DFT (PBE) run on MgCd2O3 (P3m1) finished: computed band gap = 0.32 eV